Calculated properties

With PET-OMat-S (machine-learned potential), we obtain for Co$_{4}$Fe$_{3}$Ni$_{5}$ in Pmm2, #25 a volume of 11.0 Å³/atom.

With DFT (PBEsol), we obtain for AlMnNbNi in F$\bar{4}$3m, #216 a volume of 13.0 Å³/atom.

With HSE06+D3, we obtain for SSe$_{3}$ in C2, #5 (C2-ordered, unlike-pair fraction 0%) an energy relative to the P1 order of -10.59 meV/atom.

Calculations on Al$_{3}$AsSe$_{4}$Zn in P1, #1 with DFT (PBEsol) yield a volume of 23.6 Å³/atom.